## ZnCd5S4Se2 (Cm, No. 8)
r²SCAN results
hole mass (harmonic mean over directions): 0.386 m_e